Calculated properties

compound  symmetry  method  result
PtSSi  Pca2$_1$  HLE17  harmonic mean of the directional hole effective masses 0.525 m_0
GaNbO4  Cmcm  rMGGAC  effective mass of electrons 0.99 m_0
ordered In$_{0.5}$Al$_{0.5}$BN$_2$  Pmm2  r2SCAN+SOC  calculated minimum direct band gap 2.679 eV
PtSrTi  P4/nmm  SevenNet-l3i5 (machine-learned potential)  ΔE$_f$ -0.66 eV atom⁻¹